DFT-PBEsol gives Nb₃CN₂ (space group Amm2, #38) (remark: without LO-TO splitting) a highest zone-center phonon frequency of 725 cm-1.

DFT-HSE06 gives LaAuO2 (space group R-3m) (+0.5% biaxial strain in the (0001) plane) a strain normal to the (0001) plane of -0.360 %.

DFT-PBEsol gives Ga₅As₃Se₃ (space group Pmm2, #25) a formation energy of -0.4 eV/atom.

DFT-PBEsol gives SrCuH₄ (space group I4/mcm, #140) (remark: without LO-TO splitting) a highest zone-center phonon frequency of 1581 cm-1.